First-principles data

We ran HSE06 (partly with r²SCAN force constants) + T-matrix and Boltzmann transport on Au at the Si position in 4H-silicon carbide (4H polytype, hexagonal silicon site, q = -1, 2 unpaired spins, without phonon-carrier scattering, defect density 1e20 cm⁻³) (remark: the same calculation in r2SCAN missed its lab check on dopants that give free carriers; the defect's scattering is probably a little low; leaves out scattering by the defect's spin or reorientation; from a small supercell, whose images affect the defect strongly; the force constants are rough) and found that its mode-averaged phonon-defect scattering rate at ν = 2 THz is 28 ns⁻¹, its mode-averaged phonon-defect scattering rate at ν = 3 THz is 470 ns⁻¹, its mode-averaged phonon-defect scattering rate at ν = 4 THz is 74 ns⁻¹, its mode-averaged phonon-defect scattering rate at ν = 6 THz is 170 ns⁻¹, its mode-averaged phonon-defect scattering rate at ν = 8 THz is 150 ns⁻¹ and its mode-averaged phonon-defect scattering rate at ν = 12 THz is 120 ns⁻¹. When gaseous Y(OH) (name: hydroxoyttrium) is calculated with ωB97M-V//ωB97X-D3(BJ), the E(cation//cation) − E(cation//neutral) is -0.05 eV. We ran scalar-relativistic Hartree-Fock on an isolated pair of neutral Mn and Sb atoms (lowest electronic state found, relative to the separate atoms) (remark: not checked against measurements) and found that its pair potential V(r) at r = 0.3 Å is 8117.8 eV, its pair potential V(r) at r = 0.35 Å is 5483.2 eV, its pair potential V(r) at r = 0.4 Å is 3843.8 eV, its pair potential V(r) at r = 0.45 Å is 2784.3 eV, its pair potential V(r) at r = 0.5 Å is 2038.1 eV and its pair potential V(r) at r = 0.6 Å is 1096.8 eV. We ran r²SCAN+rVV10 on Cr(CO)$_{6}$ adsorbed on α-cristobalite SiO$_{2}$(101) with 2.4 –OSi(CH3)3 and 2.4 –OH per nm² (0.61 intact molecules per nm²) (remark: one of several forms of this termination) and found that its shortest nonbonded O···H distance between adsorbate O and surface H is 2.69 Å and its largest change in Cr-C bond length on adsorption is 0.010 Å. We ran PBEsol ΔSCF on r²SCAN+rVV10 geometries on a Sn atom (bonded to 4 N, and to 2 Ru of the surface) of intact adsorbed Sn(NMe2)4 on (2×2)-O/Ru(0001) (0.25 ML, hcp hollow) (adsorbate coverage of 0.99 per nm²) (remark: not checked against measurements; at best metastable, as a reacted form is lower; a bond of the surface opens) and found that its core-level Sn 3d5/2 binding-energy shift (relative to Sn bonded to 4 N in gaseous Sn(NMe2)4, after adding the adsorbate-free surface's work function) is -1.03 eV. We ran r²SCAN on cleavage fracture on a (111) plane decorated with Zn_Si substitutional defects in cubic silicon (Si) (Fd$\bar{3}$m, no. 227) (1 Zn per 4 primitive in-plane unit cells (planar density 1.95 × 10¹⁴ cm⁻²), electrically neutral cell, fracture plane between layers initially 2.36 Å apart) (remark: not checked against measurements; may depend on the slab's thickness; less certain, as the guest may lift the face's reconstruction) and found that its E$_{seg}$ per Zn atom (bulk → relaxed cleavage surface, negative values weaken cohesion) is -1.67 eV, its relative change in relaxed work of separation with respect to the pure crystal is -17.2 % and its relaxed work of separation W$_{sep}$ (both surfaces combined) is 2.51 J/m^2. We ran DD-r²SCAN on N at the O position in monoclinic gallia (O sublattice position coordinated by 4 Ga atoms, mean separation 2.01 Å, total spin magnetization 1 μB (charge state 0), 0 μB (charge state -1), metastable state of the 0 defect) (remark: such values missed their lab check) and found that its emission FWHM at 0 K for electron capture in charge state 0 is 0.59 eV. We ran RPBE at r²SCAN's lattice on Ca on Ga's site next to P on N's site in wurtzite GaN (P63mc) (charge +1, C1 symmetry, local vibrational mode: the highest of 3, in a phonon gap) (remark: its lab check passed, but had no case like this) and found that its harmonic vibrational frequency is 486 cm-1. We ran r²SCAN+rVV10 on tetrakis(dimethylamido)molybdenum adsorbed on a full inhibitor layer of bis(dimethylamino)dimethylsilane (bound by SiMe2(NMe2)2 + H* → SiC4H12N* + C2H7N; 1.8 per nm²), less one molecule per cell, on OH-terminated amorphous Al$_{2}$O$_{3}$ (7.2 OH nm⁻²) (slab cell with a surface area of 1.11 nm²) (remark: not checked against measurements; includes a rearrangement of the surface; its electronic state is in doubt; one patch of a glass that a learned potential made; the slab has a lower form) and found that its E$_{ads}$ of the molecule (negative = bound) is -1.49 eV. We ran HSE06 on r²SCAN geometries on an O atom (bonded to 3 In; 2.72 Å from the defect) at an O vacancy (charge +2; the missing O was bonded to 3 In and 1 Zn; nearest metals Zn at 2.5 Å, In at 2.6 Å, In at 2.7 Å, In at 2.7 Å and In at 3.0 Å) in amorphous ternary oxide containing indium and zinc in a mole ratio of 5 to 1 (remark: such values missed their lab check; a learned potential made the glass) and found that its ¹⁷O quadrupolar coupling constant C_Q is 4.59 MHz. When the reaction HCHO* → CH2* + O* on Mo/N-terminated β-Mo2N(001) is calculated with r²SCAN+rVV10//rev-vdW-DF2 (remark: not checked against measurements), the reaction energy relative to isolated adsorbed species, without coadsorbate interactions is -0.49 eV. We ran LC-ωPBE-D3(BJ)/SMD//B3LYP-D4 on the aqueous Si(OH)$_{3}$-CH$_{2}$SiH$_{3}$ + H$_{3}$O⁺ acid hydrolysis reaction (Si–C cleavage, cluster model of SiC or SiCO) (1 further explicit water, etchant at 1 mol/L, dissociative path) (remark: this method missed its lab check; the change with temperature is unreliable; with so few waters the separated reactants lie too high, so the etchant seems too reactive) and found that its base-10 logarithm of the per-bond Eyring rate in s⁻¹ at 80 °C and an etchant concentration of 1 mol L⁻¹ is -10.8 and its base-10 logarithm of the per-bond Eyring rate in s⁻¹ at 160 °C and an etchant concentration of 1 mol L⁻¹ is -7.9. We ran HSE on Hf$_{0.5}$Zr$_{0.5}$O$_{2}$ in the tetragonal P42/nmc structure with Dy replacing 12.5% of the cations, charge-balanced by vacancies on 3.12% of the O sites (no applied stress, one SQS realization with cell contents Hf$_{14}$Zr$_{14}$Dy$_{4}$O$_{62}$) (remark: not checked against measurements; the tetragonal cell is distorted, and is tetragonal only on average; nearer to cubic than to tetragonal; 4f levels left out) and found that its computed bandgap (counting any defect levels) is 5.6 eV. We ran r²SCAN+rVV10//rev-vdW-DF2 on loss of one H atom from adsorbed CH$_{3}$CH$_{2}$CH$_{3}$ to the surface, forming CH$_{3}$CHCH$_{3}$* and H*, on Al-terminated Al$_{3}$Ti(110) (remark: the same calculation in rev-vdW-DF2 missed its lab check) and found that its activation energy from the adsorbed reactant is 1.58 eV and its saddle-point energy with respect to the gaseous reactant is 1.32 eV. When the gas-phase dissociative electron attachment e⁻ + GaMe3(PMe3) → GaMe2(PMe3) + CH3⁻ is calculated with r²SCAN-D4//ωB97X-D3(BJ) (remark: not checked against measurements), the thermochemical threshold E$_{th}$(0 K) is 3.08 eV. We ran r²SCAN-D4/SMD//B3LYP-D4 on the aqueous cleavage of the Si-O bond of Si(CH3)3-OSi(OH)3 (a cluster model of a silylated oxide or low-k film) by HF with H3O⁺ (3 extra explicit H2O, [preassociated etchant] = 1 M, direct route, no adduct) (remark: this method missed its lab check; the change with temperature is unreliable) and found that its common logarithm of the transition-state theory (TST) rate per bond per second with 1 molar pre-associated etchant at 80 °C is -2.9.